First-principles data

formula  symmetry  case  theory  remark  result
HfSnPtS6  P312, #149  nanosheet, 2 layers thick  HISS  -  E_vac − E_VBM 7.53 eV
tetragonal molybdenum digermanide  -  -  r²SCAN  -  DOS near E_F (about ±0.4 eV) 0.202 states/eV per atom
Gd2CoAl4Ge2  I4/mmm, #139  -  HSE  -  DOS near E_F (about ±0.2 eV) 0.199 states/eV per atom; electron spin polarization in an energy window around E_F -3.22 %; maximum local spin moment 7.111 μB
LiCaAs  -  (001)-oriented film, ≈8 Å thick, Ca → Ba substitution at the outermost Ca sites  HISS  -  calculated minimum direct band gap 0.868 eV
Ca6SiGeO2  Fm-3m, #225  -  HSE  -  harmonic average of the effective mass of holes over crystal directions 0.097 m₀
LaTaN2O(0 1 0) surface  Pbcm, #57  film thickness 5.6 Å  GGA-PBEsol  -  surface energy per unit area 1.33 J m-2
BaIr  P63/mmc, #194  C(i)^{×} defect, supercell size: 32 atoms, chemical potential limit: Ba-rich  HSE  doubtful: it includes the strain energy of another functional's geometry  defect formation energy 1.03 eV
Nb2Ni2GeSi  P4mm  Mo substituting for Nb (next to 4 Ge, 4 Nb, 4 Ni and 1 Si), 1 in 8  HSE  -  DOS near E_F (about ±0.4 eV) 0.519 states/eV per atom
MnFe2Ge  -  (110)-oriented film, ≈8 Å thick, Fe → Ru substitution at the outermost Fe sites  HSE  doubtful  magnetic moment 1.84 μB/atom
HfPt3S8  C2/m, #12  nanosheet, 2 layers thick  HSE06+D3  -  calculated E_g 1.84 eV
Rb2PdF3Br  Amm2, #38  V(Rb)^{×} defect, 28-atom host supercell  r²SCAN  -  total spin magnetic moment of the cell 1 μB; maximum local spin moment 0.158 μB
hexagonal-diamond germanium  P63/mmc, #194  Bi(Ge) defect, 1 of 48 replaced  LDA  doubtful: it includes the strain energy of another functional's geometry  substitution energy 1.17 eV
MgPtNiAl(1 1 0) surface  F-43m, #216  film thickness 4.3 Å  r²SCAN  -  vacuum work function 4.07 eV
L12 Pt3Sn  Pm-3m  Ge substituting for Pt, 1 in 24  GGA-PBEsol  -  substitution energy 1.43 eV
W7Mo5  Cmmm, #65  W(Mo)^{×} defect (site 3 of 3), supercell size: 24 atoms, chemical potential limit: W-rich  GGA-PBEsol  -  defect formation energy -0.01 eV
Pd2P  Fm-3m  (110) surface, 10.0 Å film  GGA-PBEsol  -  surface energy per unit area 1.01 J m-2